DFT results

Q: What does HSE06 give for Cu_Mg (10-fold site) in SrMg5Zn2 in Immm (1 out of 15)?
A: The substitution energy is 0.23 eV.

Task: estimate the r2SCAN result for a (111)-oriented CrIr3 surface in Pm-3m (8.7 Å thick layer) (remark: doubtful).
Answer: work function 5.16 eV

Q: What does r2SCAN+SOC give for a (11-20)-oriented CaLa2P surface in R-3m (8.0 Å thick layer)?
A: The work function is 2.73 eV.

Q: What does HSE06 give for Va_Ni^0 in Y2NiGe3 in P6/mmm (24-atom host supercell)?
A: The density of states within about 0.4 eV of the Fermi level is 0.290 states/eV per atom.